First-principles data

Cd5S3Se2 (C2), Cu substituting for Cd (site 1 of 3), 1 in 15 by M11 -> calculated ε(lowest unoccupied) − ε(highest occupied) 5.734 eV, total spin magnetic moment of the cell 1 Bohr magnetons, highest spin moment of any atom 0.696 Bohr magnetons
antifluorite magnesium germanide (No. 225), S incorporated on the Ge sublattice (SGe), S doping level: 12.5% by DD-RSH-CAM -> calculated ε(lowest unoccupied) − ε(highest occupied) 0.000 eV, highest spin moment of any atom 0.000 Bohr magnetons
In7PAs4Sb2 (R3m) by r2SCAN+SOC -> calculated ε(lowest unoccupied) − ε(highest occupied) 0.000 eV
SrRh2P2 (No. 154), neutral Rh self-interstitial (Rh_i), supercell size: 30 atoms by HSE06 -> calculated ε(lowest unoccupied) − ε(highest occupied) 0.000 eV
PbC2N2S2 (No. 15), neutral N-on-C antisite defect (NC), supercell size: 28 atoms by PBEsol -> calculated ε(lowest unoccupied) − ε(highest occupied) 0.699 eV
In6P2AsSb3 (Pmm2), Pb substituting for In (site 6 of 6), 1 in 12 by r2SCAN+rVV10 -> calculated ε(lowest unoccupied) − ε(highest occupied) 0.000 eV
K2RuBr6 (No. 12), neutral H interstitial defect (H_i), supercell size: 36 atoms by HSE06 -> calculated ε(lowest unoccupied) − ε(highest occupied) 0.933 eV, total spin magnetic moment of the cell 7 Bohr magnetons, highest spin moment of any atom 1.621 Bohr magnetons
Ga7AsSb6 (No. 44), neutral Sb-on-Ga antisite defect (SbGa) (site 2 of 4), supercell size: 28 atoms by HSE06 -> calculated ε(lowest unoccupied) − ε(highest occupied) 0.000 eV
WMo3Se7Te (Pm), neutral Mo vacancy (next to 6 Se), 24-atom cell by HSE06+D3(BJ) -> calculated ε(lowest unoccupied) − ε(highest occupied) 0.000 eV
zinc-blende aluminum phosphide (No. 216), vanadium incorporated on the Al sublattice, substituted fraction x = 1/27 by WC -> calculated ε(lowest unoccupied) − ε(highest occupied) 0.475 eV
InAl2As2Sb (No. 156) by HSE06 -> calculated ε(lowest unoccupied) − ε(highest occupied) 0.037 eV
Nb2O5 (P-1), Ga substituting for Nb, 1 in 8 by r2SCANh -> calculated ε(lowest unoccupied) − ε(highest occupied) 0.175 eV, total spin magnetic moment of the cell 2 Bohr magnetons, highest spin moment of any atom 1.001 Bohr magnetons
ordered W0.5Mo0.5S0.5Te1.5 (No. 156) by rVV10 -> calculated ε(lowest unoccupied) − ε(highest occupied) 0.000 eV
bixbyite indium oxide, Au incorporated on the In sublattice (AuIn) (site 1 of 2), substituted fraction x = 1/16 by HSE06 -> calculated ε(lowest unoccupied) − ε(highest occupied) 1.621 eV, total spin magnetic moment of the cell 2 Bohr magnetons, highest spin moment of any atom 0.911 Bohr magnetons
ScZn2BiO6 (R3) by HSE06 -> calculated ε(lowest unoccupied) − ε(highest occupied) 3.134 eV
ordered Sn0.4375Ge0.5625 (No. 156), neutral Sn vacancy defect (VSn) (site 2 of 7), supercell size: 48 atoms by HSE06 -> calculated ε(lowest unoccupied) − ε(highest occupied) 0.000 eV
SrMnF5 (No. 15), Cd incorporated on the Mn sublattice (CdMn), substituted fraction x = 1/4 by CAM-B3LYP (remark: not the ground state) -> calculated ε(lowest unoccupied) − ε(highest occupied) 6.478 eV, total spin magnetic moment of the cell 11 Bohr magnetons, highest spin moment of any atom 3.383 Bohr magnetons
Pb3Zr2TiO9 (P3m1), neutral O vacancy (next to 1 Ti), 30-atom cell by SCAN0 -> calculated ε(lowest unoccupied) − ε(highest occupied) 2.225 eV
ordered Hf0.5Ti1.5SiC3 (No. 156), neutral C vacancy defect (VC) (site 4 of 6), supercell size: 48 atoms by TM -> calculated ε(lowest unoccupied) − ε(highest occupied) 0.000 eV
As4Se3 (R-3m), Si substituting for As (3-fold site), 1 in 28 by r2SCAN+D3(BJ) (remark: doubtful: the moment doesn't fit the electron count, so bands are partly filled on this k-mesh) -> calculated ε(lowest unoccupied) − ε(highest occupied) 0.000 eV
InGa6Sb7 (No. 160), neutral Cu interstitial defect (Cu_i), supercell size: 42 atoms by r2SCAN+SOC -> calculated ε(lowest unoccupied) − ε(highest occupied) 0.000 eV
laitakarite (Bi4Se3), Cd incorporated on the Bi sublattice (CdBi) (3-fold site), substituted fraction x = 1/16 by vdW-DF-cx -> calculated ε(lowest unoccupied) − ε(highest occupied) 0.000 eV
potassium hexafluorouranate(IV) (K2UF6) (No. 189) by M11 -> calculated ε(lowest unoccupied) − ε(highest occupied) 9.453 eV, highest spin moment of any atom 1.975 Bohr magnetons
CuZnP2O7 (No. 5) by HSE06 -> calculated ε(lowest unoccupied) − ε(highest occupied) 3.524 eV, highest spin moment of any atom 0.813 Bohr magnetons
Hf2SnSe6, two-dimensional crystal by sX-LDA -> calculated ε(lowest unoccupied) − ε(highest occupied) 0.584 eV
InGaNAs (No. 26), Si incorporated on the N sublattice (SiN), substituted fraction x = 1/8 by LDA (remark: doubtful: the moment doesn't fit the electron count, so bands are partly filled on this k-mesh) -> calculated ε(lowest unoccupied) − ε(highest occupied) 0.000 eV
Li6Nb2PO6 (No. 1), near configuration by WC -> calculated ε(lowest unoccupied) − ε(highest occupied) 0.368 eV
ordered In0.5Ga0.5P0.5Sb0.5 (No. 156) by r2SCAN+SOC -> calculated ε(lowest unoccupied) − ε(highest occupied) 0.117 eV
ordered Ta0.5Nb0.5As1.25P0.75 (No. 8), neutral As self-interstitial (As_i), supercell size: 36 atoms by HSE06 -> calculated ε(lowest unoccupied) − ε(highest occupied) 0.000 eV
stannite copper cadmium germanium selenide (No. 121), Sn incorporated on the Cu sublattice (SnCu), substituted fraction x = 1/8 by PBEsol -> calculated ε(lowest unoccupied) − ε(highest occupied) 0.000 eV
CaCuAs (P31m) by r2SCAN -> calculated ε(lowest unoccupied) − ε(highest occupied) 0.026 eV
PbSn4Se5 (No. 12) by HSE06 -> calculated ε(lowest unoccupied) − ε(highest occupied) 0.035 eV